Relaxed structures from a DFT study of the step O-HfCl3* + H2O → O-HfCl2(OH)* + HCl (earlier: HfCl4 binds at O-H and loses Cl as HCl) on amorphous HfO2 with 6.7 OH per nm²

They can include metastable forms, forms that only their symmetry keeps from distorting, and reference structures, such as a clean host or a free molecule. Many lattices were held, and may come from another functional. Learned potentials proposed many of the starting structures, and made any amorphous part.

A slab (2 Cl, 14 H, 29 Hf and 64 O atoms), relaxed in r2SCAN+rVV10 with the first 49 atoms held:
109
Lattice="11.0452 0 0 -0.3012 10.8186 0 0 0 25" pbc="T T F"
H 3.936 6.808 4.75
O 4.147 7.473 5.405
H 0.503 1.544 5.771
H 2.618 3.776 5.755
O 1.034 0.885 6.229
O 1.971 3.436 6.377
H 6.892 8.544 6.441
O 1.544 9.102 6.62
O 9.528 8.735 6.816
Hf 3.057 7.979 6.959
H 4.377 10.627 6.97
O 2.018 6.307 7.05
O 4.565 9.685 7.061
Hf -0.088 9.996 7.309
O 6.901 8.257 7.36
O 10.165 4.413 7.5
Hf 2.333 1.742 7.664
O 4.261 1.958 7.666
Hf 1.026 4.792 7.731
H 6.879 6.044 7.708
O 9.872 0.572 8.037
O 6.962 5.309 8.328
O 7.571 2.533 8.501
Hf 8.725 8.243 8.532
O 1.72 0.124 8.682
Hf 5.617 9.168 8.792
O 1.548 3.061 8.88
Hf 8.717 4.309 8.859
O 3.958 7.954 8.867
Hf 5.618 2.347 9.106
O 9.403 6.454 9.139
O 10.53 9.066 9.181
O 5.564 0.263 9.317
Hf 8.797 1.012 9.53
O 0.983 5.385 9.622
O 7.66 9.826 9.586
O 5.046 4.194 9.701
O 6.887 7.56 9.723
O 9.74 2.813 9.966
Hf 6.206 5.764 10.44
O 1.466 8.172 10.411
Hf 0.733 10.249 10.45
Hf -0.152 6.857 10.578
Hf 0.517 3.438 10.67
O 7.726 4.499 10.706
O 4.279 2.079 10.811
Hf 3.387 7.977 10.929
O 5.192 9.052 10.918
O 6.846 1.814 10.953
O 9.961 0.166 11.01
O 0.985 1.476 11.085
O 4.175 6.115 11.078
O 10.286 5.034 11.326
O 2.798 10.168 11.3
Hf 5.162 0.302 11.382
Hf 4.021 4.003 11.509
O 9.404 8.103 11.541
Hf 7.38 8.676 11.508
O 2.083 3.878 11.906
O 6.762 6.861 12.228
O 6.69 10.445 12.25
O 5.77 4.254 12.344
Hf 7.473 3.135 12.358
O 0.452 9.911 12.475
O 0.403 6.862 12.639
Hf 10.79 1.064 12.732
O 8.858 1.736 13.007
O -0.074 3.155 12.962
O 3.05 8.115 13.009
O 4.419 0.19 13.265
Hf 10.221 5.152 13.308
O 8.266 4.727 13.547
Hf 10.162 8.608 13.489
Hf 2.253 10.096 13.504
H 5.752 4.912 13.632
O 7.936 8.746 13.631
O 1.575 1.226 13.81
O 6.557 1.878 13.827
O 3.188 5.198 13.755
Hf 7.909 0.151 13.893
Hf 1.853 3.329 13.905
O 3.891 2.875 14.045
Hf 1.917 6.797 14.104
O 9.621 10.525 14.129
Hf 7.439 6.681 14.18
O 9.493 6.842 14.314
O 0.735 5.05 14.559
O 5.834 5.335 14.561
O 0.989 8.616 14.591
Hf 4.926 1.34 14.845
H 5.089 7.995 15.009
O 5.964 7.865 15.402
O 3.171 10.633 15.425
Hf 4.164 4.653 15.538
O 6.25 10.783 15.481
H 6.051 9.88 15.784
O 2.961 6.481 15.894
O 2.334 3.598 15.986
O 5.032 2.817 16.342
O 7.745 6.489 16.322
H 2.769 10.439 16.278
H 1.657 4.155 16.388
H 8.604 6.326 16.715
H 3.032 7.005 16.704
H 5.494 2.937 17.176
O 5.011 5.425 17.225
Hf 6.015 7.003 17.36
Cl 4.346 8.668 17.939
Cl 7.274 7.04 19.366

A slab (2 Cl, 14 H, 29 Hf and 64 O atoms), relaxed in rev-vdW-DF2 with the first 49 atoms held:
109
Lattice="11.0452 0 0 -0.3012 10.8186 0 0 0 25" pbc="T T F"
H 3.936 6.808 4.75
O 4.147 7.473 5.405
H 0.503 1.544 5.771
H 2.618 3.776 5.755
O 1.034 0.885 6.229
O 1.971 3.436 6.377
H 6.892 8.544 6.441
O 1.544 9.102 6.62
O 9.528 8.735 6.816
Hf 3.057 7.979 6.959
H 4.377 10.627 6.97
O 2.018 6.307 7.05
O 4.565 9.685 7.061
Hf -0.088 9.996 7.309
O 6.901 8.257 7.36
O 10.165 4.413 7.5
Hf 2.333 1.742 7.664
O 4.261 1.958 7.666
Hf 1.026 4.792 7.731
H 6.879 6.044 7.708
O 9.872 0.572 8.037
O 6.962 5.309 8.328
O 7.571 2.533 8.501
Hf 8.725 8.243 8.532
O 1.72 0.124 8.682
Hf 5.617 9.168 8.792
O 1.548 3.061 8.88
Hf 8.717 4.309 8.859
O 3.958 7.954 8.867
Hf 5.618 2.347 9.106
O 9.403 6.454 9.139
O 10.53 9.066 9.181
O 5.564 0.263 9.317
Hf 8.797 1.012 9.53
O 0.983 5.385 9.622
O 7.66 9.826 9.586
O 5.046 4.194 9.701
O 6.887 7.56 9.723
O 9.74 2.813 9.966
Hf 6.206 5.764 10.44
O 1.466 8.172 10.411
Hf 0.733 10.249 10.45
Hf -0.152 6.857 10.578
Hf 0.517 3.438 10.67
O 7.726 4.499 10.706
O 4.279 2.079 10.811
Hf 3.387 7.977 10.929
O 5.192 9.052 10.918
O 6.846 1.814 10.953
O 9.975 0.161 11.012
O 0.999 1.481 11.097
O 4.165 6.107 11.084
O 10.282 5.031 11.338
O 2.807 10.171 11.31
Hf 5.157 0.299 11.396
Hf 4.012 4.004 11.512
Hf 7.383 8.674 11.523
O 9.407 8.101 11.557
O 2.074 3.884 11.938
O 6.754 6.858 12.248
O 6.69 10.445 12.271
Hf 7.472 3.129 12.378
O 5.755 4.237 12.377
O 0.462 9.901 12.489
O 0.413 6.858 12.659
Hf 10.802 1.061 12.753
O 8.862 1.729 13.011
O -0.076 3.153 13.004
O 3.06 8.108 13.026
O 4.426 0.206 13.296
Hf 10.223 5.15 13.333
Hf 10.17 8.603 13.518
Hf 2.262 10.094 13.535
O 8.257 4.73 13.571
H 5.735 4.903 13.671
O 7.935 8.744 13.663
O 1.586 1.219 13.839
O 3.192 5.179 13.804
Hf 7.917 0.146 13.925
O 6.574 1.88 13.882
Hf 1.857 3.334 13.956
O 3.892 2.86 14.144
Hf 1.927 6.793 14.141
Hf 7.432 6.684 14.219
O 9.635 10.526 14.167
O 9.496 6.839 14.356
O 0.729 5.056 14.61
O 5.825 5.334 14.608
O 0.995 8.617 14.631
Hf 4.945 1.319 14.914
H 5.043 7.957 15.069
O 5.938 7.882 15.459
O 3.186 10.599 15.469
O 6.269 10.741 15.524
Hf 4.168 4.634 15.613
H 6.076 9.801 15.759
O 2.979 6.488 15.942
O 2.313 3.6 16.058
H 2.791 10.382 16.331
O 5.043 2.792 16.431
O 7.748 6.52 16.372
H 1.627 4.167 16.457
H 8.622 6.358 16.76
H 3.045 7.028 16.757
H 5.516 2.913 17.27
O 5.032 5.409 17.302
Hf 6.012 7.012 17.435
Cl 4.292 8.627 18.039
Cl 7.286 7.064 19.437

A slab (2 Cl, 14 H, 29 Hf and 64 O atoms), relaxed in PBEsol with the first 49 atoms held:
109
Lattice="11.0452 0 0 -0.3012 10.8186 0 0 0 25" pbc="T T F"
H 3.936 6.808 4.75
O 4.147 7.473 5.405
H 0.503 1.544 5.771
H 2.618 3.776 5.755
O 1.034 0.885 6.229
O 1.971 3.436 6.377
H 6.892 8.544 6.441
O 1.544 9.102 6.62
O 9.528 8.735 6.816
Hf 3.057 7.979 6.959
H 4.377 10.627 6.97
O 2.018 6.307 7.05
O 4.565 9.685 7.061
Hf -0.088 9.996 7.309
O 6.901 8.257 7.36
O 10.165 4.413 7.5
Hf 2.333 1.742 7.664
O 4.261 1.958 7.666
Hf 1.026 4.792 7.731
H 6.879 6.044 7.708
O 9.872 0.572 8.037
O 6.962 5.309 8.328
O 7.571 2.533 8.501
Hf 8.725 8.243 8.532
O 1.72 0.124 8.682
Hf 5.617 9.168 8.792
O 1.548 3.061 8.88
Hf 8.717 4.309 8.859
O 3.958 7.954 8.867
Hf 5.618 2.347 9.106
O 9.403 6.454 9.139
O 10.53 9.066 9.181
O 5.564 0.263 9.317
Hf 8.797 1.012 9.53
O 0.983 5.385 9.622
O 7.66 9.826 9.586
O 5.046 4.194 9.701
O 6.887 7.56 9.723
O 9.74 2.813 9.966
Hf 6.206 5.764 10.44
O 1.466 8.172 10.411
Hf 0.733 10.249 10.45
Hf -0.152 6.857 10.578
Hf 0.517 3.438 10.67
O 7.726 4.499 10.706
O 4.279 2.079 10.811
Hf 3.387 7.977 10.929
O 5.192 9.052 10.918
O 6.846 1.814 10.953
O 9.969 0.168 11.003
O 0.985 1.476 11.08
O 4.18 6.111 11.076
O 10.287 5.033 11.325
O 2.797 10.16 11.304
Hf 5.171 0.304 11.38
Hf 4.027 4.002 11.513
O 9.409 8.105 11.542
Hf 7.386 8.672 11.504
O 2.09 3.865 11.898
O 6.769 6.859 12.225
O 6.694 10.442 12.242
Hf 7.484 3.135 12.357
O 5.776 4.257 12.363
O 0.452 9.911 12.476
O 0.397 6.86 12.641
Hf 10.798 1.065 12.731
O 8.867 1.743 13.009
O -0.069 3.158 12.96
O 3.049 8.104 13.003
O 4.412 0.203 13.255
Hf 10.224 5.156 13.309
O 8.265 4.736 13.548
Hf 10.162 8.605 13.486
Hf 2.254 10.089 13.498
H 5.757 4.921 13.597
O 7.937 8.743 13.632
O 3.185 5.18 13.732
O 1.58 1.224 13.806
O 6.571 1.874 13.834
Hf 7.915 0.149 13.883
Hf 1.86 3.327 13.901
O 3.899 2.866 14.057
Hf 1.921 6.79 14.105
O 9.624 10.522 14.124
Hf 7.443 6.688 14.185
O 9.498 6.842 14.326
O 5.827 5.366 14.55
O 0.737 5.05 14.565
O 0.996 8.61 14.584
Hf 4.94 1.32 14.849
H 5.056 7.942 15.031
O 5.953 7.9 15.423
O 3.186 10.609 15.412
O 6.247 10.731 15.446
Hf 4.173 4.634 15.52
H 6.062 9.778 15.656
O 2.989 6.469 15.876
O 2.326 3.616 15.978
O 5.022 2.798 16.342
H 1.643 4.223 16.322
O 7.736 6.512 16.328
H 2.811 10.374 16.278
H 8.603 6.345 16.727
H 3.102 7.017 16.686
H 5.467 2.948 17.193
O 5.033 5.375 17.219
Hf 5.991 6.981 17.361
Cl 4.212 8.526 17.951
Cl 7.222 7.064 19.371
